The (110) face of Mg2Sc2Cu in I4/mmm (6.9 Å thin film) was studied in DFT-PBEsol, where its DOS within ~0.2 eV of E_F equals 1.097 states/eV per atom. Within DFT-PBEsol, the (11-20) face of Ti4AuGaC2 in P-6m2 (7.6 Å thin film) is found to have a DOS within ~0.2 eV of E_F of 0.721 states/eV per atom. The (010) surface of HfZr4CN4 in Imm2 (6.8 Å film) was studied in r2SCAN+SOC (remark: doubtful), where its DOS within ~0.2 eV of E_F equals 0.222 states/eV per atom. Within DFT (LDA), the (100) face of TiV6Mn2 in C2/m (17.6 Å thin film) is found to have a DOS within ~0.2 eV of E_F of 1.158 states/eV per atom. Ca2Rh in I4/mcm was studied in optB86b-vdW, where its DOS within ~0.2 eV of E_F equals 0.587 states/eV per atom. Within DFT-PBEsol, the (100) face of PtNi3 in I4/mmm (3.6 Å thin film) is found to have a DOS within ~0.2 eV of E_F of 1.701 states/eV per atom, a near-E_F spin polarization of -65.66 % and a largest atomic spin magnetic moment of 0.840 μ_B. Within DFT-r2SCAN, the (001) surface of Ti5Ir6Zn in Immm (12.3 Å film) is found to have a DOS within ~0.2 eV of E_F of 0.737 states/eV per atom. Within DFT (LDA), the (001) face of HgCd2 in I4/mmm (13.0 Å thin film) (remark: doubtful) is found to have a DOS within ~0.2 eV of E_F of 0.465 states/eV per atom. Within DFT-r2SCAN, the (110) face of Hf3Mn2Pd in P4/mmm (4.5 Å thin film) is found to have a DOS within ~0.2 eV of E_F of 0.740 states/eV per atom, a near-E_F spin polarization of -0.21 % and a largest atomic spin magnetic moment of 3.332 μ_B. Within WC, the (110) face of MgLa3Al2 in P4/mmm (5.3 Å thin film) is found to have a DOS within ~0.2 eV of E_F of 1.107 states/eV per atom. The (100) face of HfAu5 in C2/m (13.2 Å thin film) was studied in DFT-PBEsol, where its DOS within ~0.2 eV of E_F equals 0.479 states/eV per atom. The (0001) face of Co2Ga2Sn in P-3m1 (14.6 Å thin film) was studied in DFT-HSE06, where its DOS within ~0.2 eV of E_F equals 0.527 states/eV per atom. Within DFT-r2SCAN, the (100) face of HoRh2B2C in I4/mmm (3.7 Å thin film) (remark: not the ground state; doubtful) is found to have a DOS within ~0.2 eV of E_F of 0.744 states/eV per atom. The (110) face of Fe4CoPt2Ni in P4mm (7.5 Å thin film) was studied in DFT-HSE06, where its DOS within ~0.2 eV of E_F equals 0.262 states/eV per atom, its near-E_F spin polarization equals -41.67 % and its largest atomic spin magnetic moment equals 3.550 μ_B. Within DFT-r2SCAN, the (001) face of Pd2Ge3 in Pnma (12.6 Å thin film) is found to have a DOS within ~0.2 eV of E_F of 0.304 states/eV per atom. Within DFT-PBEsol, the (11-20) face of Mg4Pt2InAl in P-6m2 (4.5 Å thin film) is found to have a DOS within ~0.2 eV of E_F of 0.637 states/eV per atom.